DFT results

| Compound | System | Theory | Remark | Result |
|---|---|---|---|---|
| missing oxygen atom in a low-density amorphous InGaZnO4 network of 5.24 g/cm³ | 168-atom supercell, sample 5 | HSE06 (relaxed in HSE06) + transition-state theory with r²SCAN prefactors | a learned potential made the glass; not checked against measurements; the highest saddle's energy is only estimated; corrected for the glass's own relaxation | log10 D_eff [cm²/s] (T = 100 °C, EF = CBM, trapping at q = 0) -28.3; log10 D_eff [cm²/s] (T = 200 °C, EF = CBM, trapping at q = 0) -22.3; log10 D_eff [cm²/s] (T = 300 °C, EF = CBM, trapping at q = 0) -18.3; log10 D_eff [cm²/s] (T = 400 °C, EF = CBM, trapping at q = 0) -15.6 |
| an O vacancy in amorphous In-Ga-Zn oxide (In:Ga:Zn = 1:3:6) | 154-atom sample no. 3 | HISS + transition-state theory with r²SCAN prefactors | a learned potential made the glass; not checked against measurements; the highest saddle's energy is only estimated | log10 D_eff [cm²/s] (T = 100 °C, EF = CBM, trapping at q = 0) -31.4; log10 D_eff [cm²/s] (T = 200 °C, EF = CBM, trapping at q = 0) -24.8; log10 D_eff [cm²/s] (T = 300 °C, EF = CBM, trapping at q = 0) -20.5; log10 D_eff [cm²/s] (T = 400 °C, EF = CBM, trapping at q = 0) -17.4 |
| H interstitial in amorphous Ga-Zn-O (Ga:Zn = 1:5) | 150-atom supercell, sample 1 | HISS + transition-state theory with r²SCAN prefactors | a learned potential made the glass; the activation energy is too high, to judge by measurements; the highest saddle's energy is only estimated | log10 D (cm²/s) at 100 °C, q = +1 -20.3; log10 D (cm²/s) at 200 °C, q = +1 -16.2; log10 D (cm²/s) at 300 °C, q = +1 -13.6; log10 D (cm²/s) at 400 °C, q = +1 -11.7 |
| missing oxygen atom in amorphous In-Ga oxide with an In-to-Ga atomic ratio of 1:1 | 180-atom supercell, sample 7 | DD-PBE0 + transition-state theory with r²SCAN prefactors | a learned potential made the glass; not checked against measurements; corrected for the glass's own relaxation | log10 D_eff [cm²/s] (T = 100 °C, EF = CBM, trapping at q = 0) -25.8; log10 D_eff [cm²/s] (T = 200 °C, EF = CBM, trapping at q = 0) -20.6; log10 D_eff [cm²/s] (T = 300 °C, EF = CBM, trapping at q = 0) -17.2; log10 D_eff [cm²/s] (T = 400 °C, EF = CBM, trapping at q = 0) -14.9 |
| an O vacancy in amorphous In-Ga-Zn oxide (In:Ga:Zn = 5:1:3) | 168-atom sample no. 3 | r²SCAN + transition-state theory | a learned potential made the glass; not checked against measurements | log10 D (cm²/s) at 100 °C, q = +2 -21.7; log10 D (cm²/s) at 200 °C, q = +2 -17.2; log10 D (cm²/s) at 300 °C, q = +2 -14.3; log10 D (cm²/s) at 400 °C, q = +2 -12.2 |
| an O vacancy in amorphous In-Ga-Zn oxide (In:Ga:Zn = 1:2:1) | 171-atom sample no. 1 | HSE06 (relaxed in HSE06) + transition-state theory with r²SCAN prefactors | a learned potential made the glass; not checked against measurements | log10 D (cm²/s) at 100 °C, q = +2 -21.7; log10 D (cm²/s) at 200 °C, q = +2 -17.2; log10 D (cm²/s) at 300 °C, q = +2 -14.2; log10 D (cm²/s) at 400 °C, q = +2 -12.2 |
| missing oxygen atom in amorphous In-Zn oxide with an In-to-Zn atomic ratio of 1:5 | 150-atom supercell, sample 1 | HSE06 + transition-state theory with r²SCAN prefactors | a learned potential made the glass; not checked against measurements; corrected for the glass's own relaxation | log10 D (cm²/s) at 100 °C, q = +2 -16.2; log10 D (cm²/s) at 200 °C, q = +2 -13.0; log10 D (cm²/s) at 300 °C, q = +2 -10.8; log10 D (cm²/s) at 400 °C, q = +2 -9.2 |
| oxygen vacancy (V_O) in amorphous indium gallium zinc oxide with In:Ga:Zn = 2:1:2 | 161-atom supercell, sample 1 | DD-PBE0 + transition-state theory with r²SCAN prefactors | a learned potential made the glass; not checked against measurements; corrected for the glass's own relaxation | log10 D (cm²/s) at 100 °C, q = +2 -18.8; log10 D (cm²/s) at 200 °C, q = +2 -15.3; log10 D (cm²/s) at 300 °C, q = +2 -13.1; log10 D (cm²/s) at 400 °C, q = +2 -11.5 |
| H interstitial in amorphous In-Zn-O (In:Zn = 1:3) | 153-atom supercell, sample 4 | DD-PBE0 + transition-state theory with r²SCAN prefactors | a learned potential made the glass; the activation energy is too high, to judge by measurements; the highest saddle's energy is only estimated | log10 D (cm²/s) at 100 °C, q = +1 -14.8; log10 D (cm²/s) at 200 °C, q = +1 -11.9; log10 D (cm²/s) at 300 °C, q = +1 -10.0; log10 D (cm²/s) at 400 °C, q = +1 -8.7 |